Formula  System  Functional  Remark  Differential reaction energy per molecule from 3.43 to 3.92 molecules/nm² (negative = favorable) [eV]  Differential reaction energy per molecule from 3.92 to 4.58 molecules/nm² (negative = favorable) [eV]
clean gold (111) surface  ordered monolayer of the phosphonic acid C8H19O3P (R-PO(OH)2 → RPO3* + H2, R = octyl)  BEEF-vdW on rev-vdW-DF2 geometries  not checked against measurements; without the herringbone reconstruction; a small difference, which magnifies errors  1.7  2.0